HgCd2SSe2 (P3m1) | DFT-r2SCAN | ΔE$_{f}$: -0.5 eV per atom
Mg3Zn2S5 (I-4m2) | DFT (LDA) (remark: doubtful: it includes the strain energy of another functional's geometry) | ΔE$_{f}$: -1.2 eV per atom
tetragonal cadmium tin selenide (Cd$_{2}$SnSe$_{4}$) (I$\bar{4}$2m, tetragonal) | DFT-PBEsol | ΔE$_{f}$: -0.4 eV per atom
Rb2FeRuO6 (R3m) | DFT-r2SCAN | ΔE$_{f}$: -1.4 eV per atom
rhombohedral Cd$_{6}$HgSe$_{3}$Te$_{4}$ (R3m, rhombohedral) | MACE-MPA-0 (machine-learned potential) | ΔE$_{f}$: -0.5 eV per atom
rhombohedral vanadium tungsten nitride (VW$_{2}$N$_{3}$) (R32, rhombohedral) | MS-PBEl | ΔE$_{f}$: -0.4 eV per atom
tetragonal La$_{2}$O$_{2}$BrI (P4mm, tetragonal) | MS1 (remark: doubtful: it includes the strain energy of another functional's geometry) | ΔE$_{f}$: -3.1 eV per atom
monoclinic scandium thallium indium telluride (Sc$_{3}$Tl$_{2}$InTe$_{6}$) (C2/m, monoclinic) | DFT-r2SCAN | ΔE$_{f}$: -1.1 eV per atom
Ba2Cd2As2O (I4/mmm) | DFT-PBEsol | ΔE$_{f}$: -1.0 eV per atom
Zr2Zn3Ga (Pmm2) | SG4 | ΔE$_{f}$: -0.4 eV per atom
tetragonal BaRhGeSi$_{2}$ (I4mm, tetragonal) | SCAN+rVV10 | ΔE$_{f}$: -0.6 eV per atom
rhombohedral Zr$_{4}$Cr intermetallic (R$\bar{3}$m, rhombohedral) | r2SCAN+rVV10 | ΔE$_{f}$: 0.2 eV per atom
rhombohedral YTi$_{3}$Al$_{8}$ intermetallic (R3m, rhombohedral) | DFT-PBEsol | ΔE$_{f}$: -0.4 eV per atom
orthorhombic yttrium scandium aluminum nitride (Y$_{2}$Sc$_{2}$AlN$_{5}$) (Immm, orthorhombic) | PET-OMAD-S (machine-learned potential) | ΔE$_{f}$: -1.7 eV per atom
Al4TeS3 (Cm) | r2SCAN+D3(BJ) | ΔE$_{f}$: -0.9 eV per atom
tetragonal TaSn$_{2}$ intermetallic (I4/mcm, tetragonal) | r2SCAN+SOC | ΔE$_{f}$: 0.0 eV per atom
baddeleyite-type NbNO (P21/c) | DFT-r2SCAN | ΔE$_{f}$: -2.0 eV per atom
rhombohedral SnGe$_{2}$C$_{5}$ (R3m, rhombohedral) | DFT-HSE06 (remark: doubtful: it includes the strain energy of another functional's geometry) | ΔE$_{f}$: 1.1 eV per atom
monoclinic silver aluminum indium telluride (Ag$_{3}$AlIn$_{2}$Te$_{6}$) (C2, monoclinic) | DFT (LDA) | ΔE$_{f}$: -0.2 eV per atom
Ga2Al3P3As2 (Imm2) | DFT-r2SCAN | ΔE$_{f}$: -0.6 eV per atom
Pt3ZnGa2 (P4/mmm) | PET-OMat-S (machine-learned potential) | ΔE$_{f}$: -0.5 eV per atom
tetragonal zirconium titanium palladium oxide (ZrTi$_{2}$PdO) (I4/mcm, tetragonal) | DFT-HSE06 (remark: doubtful: it includes the strain energy of another functional's geometry) | ΔE$_{f}$: -1.4 eV per atom
tetragonal sodium cadmium gallium sulfide (NaCd$_{2}$GaS$_{4}$) (I$\bar{4}$2m, tetragonal) | N12 (remark: doubtful: it includes the strain energy of another functional's geometry) | ΔE$_{f}$: -0.7 eV per atom
monoclinic K$_{2}$Y$_{2}$SeS$_{3}$ (Cm, monoclinic) | DFT-r2SCAN | ΔE$_{f}$: -2.1 eV per atom